Formula, Symmetry, observed, Functional, Formation energy [eV atom⁻¹]
tetragonal Al4 Ni1 Zn1, I4₁/amd, -, DFT (PBEsol), -0.24
orthorhombic Co4 Sn1 Y1, Cmmm, -, r²SCAN+rVV10, -0.18
chalcopyrite ZnGeP₂, -, formation enthalpy = -96.7 kJ/mol, r2SCAN meta-GGA, -0.29
trigonal S2 Se4 Sn2 Ti1, P3m1, -, r²SCAN+D3(BJ), -0.76